First-principles data

We ran BLYP on tetragonal Ti2IrPtNi2Ga2 in P-4m2 (lattice parameters set to Ti2IrPtNi2Al2 values) and found that its N(E) within ~0.2 eV of EF is 0.839 states/eV per atom.
When monoclinic Cs4CdZnSn2 in C2/m is calculated with LDA (remark: doubtful: the gap is so narrow that the bands may be inverted), the me* is 0.34 m₀.